First-principles data

Formula	Symmetry	Theory	Remark	Energy of mixing ΔE$_{mix}$ (reference states: NbMnRuGa and NbMnRuAl, both in space group F$\bar{4}$3m) [meV atom⁻¹]
Nb4Mn4Ru4Al3Ga	P-43m	DFT (r2SCAN)	doubtful: it includes the strain energy of another functional's geometry	-1.877